Simulation summary

RPBE//r2SCAN+rVV10 gives the etch step (*N)2(*NH)SiH + H2O(g) → (*N)2(*NH)Si(OH) + H2(g) (H2O replacing H) on β-Si$_3$N$_4$(0001) with 6.0 Si-H and 6.0 NH per nm² (1.50 nm² cell) (remark: not checked against measurements) an adsorption energy ΔE$_{ads}$ of the unreacted species (more negative = more strongly bound) of 0.04 eV, an energy of the separated products relative to the separated reactants of -0.72 eV, a ΔE$_r$ for the most favorable site identified (isolated reactants → isolated products) of -0.84 eV, a ΔE$_{rxn}$ from isolated reactants to adsorbed products (before desorption) of -0.71 eV and an E$_{des}$ of the gaseous product of -0.01 eV.
r2SCAN+rVV10 gives the etch step (*Ge)2(*GeH)Ge(SH) + HF(g) → (*Ge)(*GeH)GeF(SH) + *GeH (HF breaking the Ge-Ge back bond) on one-SH-one-H-per-dimer Ge(100)-(2×1) with all SH on the same side of the row (at a site where one Ge atom starts bonded to S at 2.26, Ge at 2.45, Ge at 2.46, Ge at 2.50 Å, 1.28 nm² cell) (remark: not checked against measurements) an adsorption energy E$_{ads}$ prior to reaction, with negative values for exothermic adsorption of -0.53 eV, a ΔE from the separated reactants to the product of 0.37 eV and an energy change of reaction from isolated reactants to product, best site found of 0.13 eV.
HSE06-D3(BJ)//r2SCAN+rVV10 with a ωB97M-V cluster correction predicts that the reaction OH* + phenol → OPh* + H2O (surface group's replacement) on α-cristobalite SiO$_2$(101) with a single-silanol surface concentration of 4.9 × 10¹⁴ cm⁻² (1.63 nm² cell) (remark: not checked against measurements) has a binding energy of the reactant to the surface (negative if bound) of -1.01 eV, an energy of the separated products relative to the separated reactants of -0.15 eV, an E(adsorbed products before desorption) − E(separated reactants) of -0.54 eV and an energy required to desorb the gaseous product of 0.39 eV.
RPBE//r2SCAN+rVV10 predicts that the reaction SiH2Cl2(g) → SiHCl2* + H* (dissociative adsorption) at the two atoms of one dimer (bare Si and bare Si) on unpassivated, adsorbate-free Si(001) surface, 2×1 (2.36 nm² cell) (remark: not checked against measurements) has an E$_{ads}$ of the unreacted molecule (negative = bound) of 0.27 eV.
rev-vdW-DF2//r2SCAN+rVV10 predicts that the reaction O-H* + Mn(EtCp)2 → O-Mn(EtCp)* + EtCpH (first ligand exchange) on hydroxylated α-Al2O3(0001), with 15.3 bridging OH per nm² (1.37 nm² cell) (remark: not checked against measurements; the gas's spin state is unsure) has an E$_{ads}$ of the unreacted molecule (negative = bound) of -1.24 eV, an overall reaction energy, from separated reactants to separated products of -0.71 eV, an energy of the separated products relative to the separated reactants, at the best site found of -0.68 eV and an energy of reaction from isolated reactants to adsorbed products, before any product desorbs of -1.46 eV.